Computed values

At the r2SCAN+rVV10 level, an antiparallel PtSe$_{2}$ homobilayer with an interlayer registry midway between AbC AcB and AbC BaC (stacking listed bottom to top, anions in uppercase, under an out-of-plane electric field D/ε0, positive pointing up, fixed atomic positions) (remark: not checked against measurements) shows a stacking energy with respect to AbC AcB at 2 V/nm of 26.05 meV per unit cell.